{"compound": "TiMnIrRu", "space_group": "P-43m", "method": "PBEsol", "compression modulus [GPa]": 233}
{"compound": "WRe4Al", "space_group": "F-43m", "method": "HSE03", "softest optical mode frequency at q = 0 (negative if unstable) [cm⁻¹]": 35.95}